Calculated properties

With MACE-MPA-0 (machine-learned potential), we obtain for orthorhombic Ag₂ZrSe₃ (Cmc2₁) a bulk modulus of 19 GPa.
Calculations on triclinic CuZn₂P₂O₈ (P1̄) with MACE-MPA-0 (machine-learned potential) yield a bulk modulus of 78 GPa.
Calculations on cubic Nb₆MnIn (Pm3̄) with PET-OMat-S (machine-learned potential) yield a bulk modulus of 179 GPa.
Calculations on trigonal Mg₃Be₃Se₅Te (P3m1) with r2SCAN meta-GGA yield a bulk modulus of 58 GPa.
Calculations on tetragonal SrPbBi₂ (P4/mmm) with PET-OMAD-S (machine-learned potential) yield a bulk modulus of 42 GPa.
Calculations on tetragonal Hf₃Sb₄ (I4/mmm) with PET-OMAD-S (machine-learned potential) yield a bulk modulus of 87 GPa.
Calculations on orthorhombic cadmium metavanadate (Amm2) with DFT (PBEsol) yield a bulk modulus of 60 GPa.
Calculations on hexagonal TaSiSe₂ (P6₃/mmc) with r2SCAN meta-GGA yield a bulk modulus of 70 GPa.
With PET-OMat-S (machine-learned potential), we obtain for AgCuAl3 (Imm2) a bulk modulus of 91 GPa.
Calculations on trigonal Mg₃Cd₂BeSe₆ (P3m1) with DFT (PBEsol) yield a bulk modulus of 52 GPa.
With DFT (PBEsol), we obtain for orthorhombic Ta₄IrAg₃ (Pmmm) a bulk modulus of 205 GPa.
Calculations on rhombohedral Sc₂InO (R3̄m) with DFT (PBEsol) yield a bulk modulus of 109 GPa.
Calculations on trigonal MgBeCd₂Te₄ (P3m1) with r2SCAN meta-GGA yield a bulk modulus of 42 GPa.
With MACE-MPA-0 (machine-learned potential), we obtain for orthorhombic Sc₃Hf₂TaIr₆ (Cmmm) a bulk modulus of 174 GPa.
With DFT (PBEsol), we obtain for Hg3SnS4 (Pm-3m) a bulk modulus of 77 GPa.
With HSE06 hybrid DFT, we obtain for cubic Ag₂CaGe (Fm3̄m) a bulk modulus of 60 GPa.